Q: What does r²SCAN give for an O atom (bonded to 3 In and 1 Zn; 3.19 Å from the defect) at interstitial H (charge -1; as a hydroxyl; nearest metals Zn at 2.5 Å, In at 2.7 Å, In at 2.8 Å, In at 3.0 Å and Zn at 3.1 Å) in amorphous In-Ga-Zn oxide (In:Ga:Zn = 2:1:2) (remark: such values missed their lab check; a learned potential made the glass; metals trap two of the electrons, and in HSE06 such forms are almost never as stable as charge +1; includes a lasting rearrangement of the glass; the sign means little, as η is near 1)?
A: The oxygen-17 quadrupolar coupling C_Q is -3.73 MHz and the asymmetry ηQ of the quadrupole coupling tensor is 0.91.

Task: estimate the r²SCAN-D4//ωB97X-D3(BJ) result for the vapor-phase conversion of Pt(CH3)2(CO)2 and CH3 into Pt(CH2)(CH3)(CO)2 and CH4 by an abstraction mechanism (remark: the same calculation in ωB97M-V missed its lab check on transition metals' reaction enthalpies).
Answer: enthalpy change of the reaction at 298 K -32.8 kJ/mol

Task: estimate the HSE06 result for La on Hf's site next to interstitial H in HfZrO4 (Pc) (polar orthorhombic phase, Hf and Zr in alternate (001) planes, charge +1, spin 1/2, about C1 symmetry, nucleus: O with 1 O at 2.07 Å, 2 Hf at 2.20 to 2.25 Å and 2 Zr at 2.20 to 2.35 Å, 2.07 Å from the atom with the most spin) (remark: a lower, rearranged state exists).
Answer: net p-electron spin within the atom's projector augmented-wave sphere 0.350 electrons

Q: What does HSE06 give for the H interstitial next to Ga on the Mg site in Mg1 O1 (charge -1, spin 1/2, about C3v symmetry, nucleus: Mg with 6 O at 1.94 to 2.13 Å, 4.21 Å from the atom with the most spin, mean of 3 alike) (remark: this charge is never the stable one)?
A: The magnesium-25 quadrupole coupling constant eQV_zz/h is -9.89 MHz, the asymmetry of the EFG tensor is 0.02, the Voronoi spin population of the atom is 0.003 electrons, the local s-channel spin population (PAW-sphere projection) is 0.001 electrons and the net p-electron spin within the atom's projector augmented-wave sphere is 0.001 electrons.

Task: estimate the r²SCAN result for an O atom (bonded to 2 In and 1 Zn; to 2 In and 2 Zn without the defect; 2.79 Å from the defect) at an O vacancy holding one H (charge -1; as H on metal; the missing O was bonded to 2 In and 2 Zn; nearest metals In at 1.7 Å, In at 2.0 Å, Zn at 2.3 Å, Zn at 2.9 Å and Ga at 3.6 Å) in amorphous In-Ga-Zn oxide (In:Ga:Zn = 5:1:3) (remark: such values missed their lab check; a learned potential made the glass; it may ionize in a larger cell; metals trap two of the electrons, and in HSE06 such forms are almost never as stable as charge +1).
Answer: oxygen-17 quadrupolar coupling C_Q 4.65 MHz and asymmetry ηQ of the quadrupole coupling tensor 0.18

Task: estimate the r²SCAN result for the 12 O atoms (those within 4 Å of the defect) at an O vacancy (charge +2; the missing O was bonded to 1 Ga and 3 Zn; nearest metals Zn at 2.3 Å, Zn at 2.4 Å, Zn at 2.6 Å, Ga at 3.0 Å and Zn at 3.4 Å) in amorphous In-Ga-Zn oxide (In:Ga:Zn = 2:1:3) (remark: not checked against measurements; a learned potential made the glass; without the cell's charged background, about 0.2 eV higher per unit of positive charge).
Answer: site-averaged initial-state O 1s CLBE shift relative to the same sites without the defect 0.10 eV

Q: What does harmonic transition-state theory on rev-vdW-DF2 give for the reaction CH3CNH* → CH2CNH* + H* on Pt(111) (remark: this method missed its lab check on barriers)?
A: The log10 kf(200 °C) in s⁻¹ is -0.4, the log10 kf(300 °C) in s⁻¹ is 1.8, the log10 kf(400 °C) in s⁻¹ is 3.4 and the log10 of the site-normalized backward rate constant in s⁻¹ at unit coverages, 300 °C is 6.0.

Q: What does optB88-vdW//rev-vdW-DF2 give for N2H4 decomposition (N2H4* → 2 NH2*) on Ru(10-15) predosed with 1.8 EtCp per nm² (1.69 nm² cell) (remark: the same calculation in rev-vdW-DF2 missed its lab check on clean surfaces' barriers; the clean surface's cell may differ in width)?
A: The ETS(covered) − ETS(clean), both relative to the gas phase is 0.47 eV.

Q: What does ωB97M-V//r²SCAN+rVV10 give for the etch step (*Si)GeF3 + F2(g) → *SiF + GeF4(g) (F2 breaking the last Ge-Si back bond; once the site has reacted with 2 F2) on F-terminated Si0.5Ge0.5(100)-(2×1) surface with one F per dimer atom (at a site where one Ge atom starts bonded to F at 1.70, F at 1.74, F at 1.75, Si at 2.38 Å, 1.22 nm² cell) (remark: not checked against measurements; one random arrangement of the alloy)?
A: The adsorption energy of the reactant in the initial state, negative when bound is -0.13 eV.

Task: estimate the r²SCAN result for N migration by the interstitial mechanism in NbAl3 (I4/mmm) (at the highest saddle for diffusion within the (001) plane, N next to 4 Al).
Answer: q_Bader(N) -2.37 e and V_Bader(N) 13.5 Å^3

Task: estimate the LAK on r²SCAN geometries result for a Ga atom (bonded to 5 O; to 6 O without the defect; 3.99 Å from the defect) at an O vacancy holding one H (charge -1; as H on metal; the missing O was bonded to 4 In; nearest metals In at 2.0 Å, In at 2.1 Å, In at 2.3 Å, In at 2.4 Å and In at 3.8 Å) in amorphous In-Ga-O with In:Ga = 1:1 (remark: such values missed their lab check; a learned potential made the glass; it may ionize in a larger cell; metals trap two of the electrons, and in HSE06 such forms are almost never as stable as charge +1).
Answer: ⁷¹Ga C_Q 29.4 MHz

Task: estimate the RPBE on r²SCAN geometries result for P at an Ta site in a-Ta50Si20N30 (mean over sites) (remark: not checked against measurements; a learned potential made the glass).
Answer: formation energy of the substitutional atom, bulk P and Ta references 1.60 eV